Simulation summary

monoclinic hafnium oxide, calcium–copper complex (Ca_{Hf}–Cu_{i}), charge +2, spin 1/2, about C1 symmetry, nucleus: Cu with 4 O at 1.80 to 1.83 Å, 1 Ca at 2.56 Å and 1 Hf at 2.60 Å, part of the defect, 3.86 Å from the atom with the most spin by r²SCAN on HSE06 geometries (remark: transition-metal guests' couplings missed their lab check) → isotropic ⁶³Cu HFCC -3.25 MHz, ⁶³Cu anisotropic hyperfine constant b (A∥ = a + 2b) -0.51 MHz